| Compound | Symmetry | Method | Result |
|---|---|---|---|
| Zn$_{5}$Ir$_{2}$Sr$_{5}$ | C2/m, no. 12 | r2SCAN | bulk modulus 33 GPa |
| Sc$_{6}$AsP$_{2}$Te$_{3}$ | C2/m, no. 12 | r2SCAN | elastic constant C$_{46}$ 15.8 GPa |
| Mg2In5Ga | Cmcm | r2SCAN | minimum In–Ga interatomic distance 2.81 angstrom; minimum Mg–Ga interatomic distance 2.85 angstrom; first-neighbor distance r(In–In) 3.13 angstrom |
| elpasolite ScKCs$_{2}$Cl$_{6}$ | Fm$\bar{3}$m, no. 225 | r²SCAN+rVV10 | bulk modulus 23 GPa |
| C$_{17}$H$_{14}$O$_{6}$ | P$\bar{1}$, no. 2 | r²SCAN+rVV10 | electron effective mass along b 6.3 m0; m$_{e}$* (⊥ bc) 26 m0 |
| PbFrI$_{2}$Br | P4/mmm, no. 123 | r²SCAN+rVV10 | hull distance 37 meV atom⁻¹; density 5.45 g cm⁻³; formation energy with SOC -1.176 eV per atom |
| Cu$_{3}$Ni | Pnma, no. 62 | r2SCAN | elastic constant C$_{44}$ 50.5 GPa; elastic constant C$_{55}$ 61.9 GPa; elastic constant C$_{66}$ 52.3 GPa |
| VPbRbBr$_{6}$ | C2, no. 5 | r²SCAN+U+rVV10 | mean local plus induced spin moment per V atom 2 μB |
| CrMnN$_{2}$ | I$\bar{4}$2d, no. 122 | r2SCAN | colour parameter L* 76; CIE 1976 a* coordinate -3; CIELAB yellow-blue coordinate b* 3; chroma in the CIE L*a*b* colour space 4 |
| Rb6OTe2 | P-3m1 | r²SCAN+rVV10 | n(Te 5p) per atom summed over filled states 5.3; occupied Te 5p band centre relative to the VBM -0.78 eV |
| Cu$_{2}$AsS$_{4}$ | I$\bar{4}$2m, no. 121 | r2SCAN | fractional change in magnetic moment per fractional change in volume 8.40; inverse volume compressibility 39.9 GPa |
| Sb$_{2}$O$_{3}$ (antimony sesquioxide) | Pccn, no. 56 | r2SCAN | electron effective mass m* 0.58 m0 |
| LaGeBO5 | P31 | r2SCAN | hole effective mass along the c axis 0.91 m0 |
| Ni$_{2}$Y$_{2}$Si$_{3}$ | Cmcm, no. 63 | r2SCAN | reflectivity for light of wavelength 450 nm 44 %; reflectivity for light of wavelength 550 nm 50 %; reflectivity for light of wavelength 633 nm 50 %; reflectivity for light of wavelength 650 nm 51 % |
| MoYN$_{3}$ | Cmcm, no. 63 | r2SCAN | hole effective mass along the c axis 0.49 m0; hole mass along the a-axis 0.89 m0; m$_{h}$* along b 38 m0 |
| CrMo$_{3}$W$_{6}$ | P2$_{1}$/m, no. 11 | r2SCAN | plasma energy 5.84 eV; rms electron group velocity at E$_{F}$ 6.31 ×10⁵ m/s; product of resistivity and mean free path 9.68 ×10⁻¹⁶ Ω m²; smallest intraband plasma frequency 5.68 eV; ħω_p (max) 6.06 eV; electrical resistivity times electron mean free path (ρ·λ) for transport along the best axis 8.92 ×10⁻¹⁶ Ω m² |
| BaLa2Ga6 | P6/mmm | r2SCAN | reflectivity for light of wavelength 450 nm 47 %; reflectivity for light of wavelength 550 nm 43 %; reflectivity for light of wavelength 633 nm 38 %; reflectivity for light of wavelength 650 nm 39 % |
| Ga$_{2}$Au$_{6}$Cu$_{3}$ | P$\bar{1}$, no. 2 | r2SCAN | density of states at the Fermi level 0.27 per eV per atom |
| V6CrCo | Cmmm | r2SCAN | elastic constant C$_{11}$ 352 GPa; elastic constant C$_{12}$ 124 GPa; elastic constant C$_{13}$ 123 GPa; elastic constant C$_{22}$ 254 GPa; elastic constant C$_{23}$ 208 GPa; elastic constant C$_{33}$ 279 GPa |
| SnV$_{5}$P$_{6}$O$_{24}$ | P1, no. 1 | r²SCAN+U | density of states at the Fermi level 0.23 per eV per atom |
| PuCrIn$_{2}$O$_{8}$ | Cmmm, no. 65 | r²SCAN+U | electric field gradient V$_{zz}$ at In 5.12 ×10²¹ V/m²; (V$_{xx}$ − V$_{yy}$)/V$_{zz}$ at the In site 0.61; magnitude of the In quadrupole coupling constant 95.6 MHz; position of the highest-frequency peak in the indium NQR spectrum 15.4 MHz; electric field gradient V$_{zz}$ at Cr 9.00 ×10²¹ V/m²; (V$_{xx}$ − V$_{yy}$)/V$_{zz}$ at the Cr site 0.24 |
| La$_{6}$As$_{3}$P$_{2}$Te | C2/m, no. 12 | r²SCAN+rVV10 | atomic volume 30 Å^3/atom |
| SnNb$_{3}$B$_{2}$ | P6$_{3}$/mmc, no. 194 | r2SCAN | optical absorption per unit volume of a small spherical particle in water between 400 and 700 nm 11 μm²/μm³; optical absorption per unit volume of a small spherical particle in water between 700 and 1350 nm 5.1 μm²/μm³ |
| InK$_{5}$O$_{4}$ | Pmmn, no. 59 | r2SCAN | minimum In–O interatomic distance 2.09 angstrom; minimum K–O interatomic distance 2.65 angstrom |